MoTa [P4/nmm, tetragonal], 2 + 2 superlattice by PBEsol -> density of states N(E) averaged over approximately E$_{F}$ ± 0.4 eV 0.615 states/eV per atom, polarization-averaged intraband plasma energy 7.625 eV, free-carrier plasma energy in the ab plane 7.769 eV, free-carrier plasma energy in the c direction 7.327 eV, ρ$_{0λ}$ averaged over transport directions 7.131 10⁻¹⁶ Ω m², resistivity–mean free path product in the basal plane 6.825 10⁻¹⁶ Ω m²
La3Sc [Imm2] by r2SCAN -> density of states N(E) averaged over approximately E$_{F}$ ± 0.4 eV 1.592 states/eV per atom